Calculated properties

formula & space group & functional & formation energy from the elements [eV/atom] \\
\hline
Sr2TbAlSe5 & Cmc21 & r²SCAN+rVV10 & -1.98 \\
FeNbAs & No. 62 & r2SCAN & -0.39 \\
CrCl2F & No. 71 & r²SCAN+U+rVV10 & -1.95 \\
delafossite CuLaO2 & - & r2SCAN & -2.50 \\